non-crystalline InGaZnO₄ formed by cooling at 270 kelvin per picosecond, O atom (bonded to 2 In, 1 Ga and 1 Zn; 3.69 Å from the defect) at an O vacancy holding one H (charge +1; as H on metal; the missing O was bonded to 1 Ga and 3 Zn; nearest metals Ga at 1.8 Å, Zn at 2.1 Å, Zn at 2.3 Å, Zn at 2.8 Å and Zn at 2.9 Å) | DFT-r2SCAN (remark: not checked against measurements; a learned potential made the glass; without the cell's charged background, about 0.2 eV higher per unit of positive charge; with the core hole its sign may differ) | ΔEB(O 1s, initial state) with respect to the pristine-film O average: -0.14 eV | initial-state oxygen 1s core-electron binding energy minus that of the same atom without the defect: 0.03 eV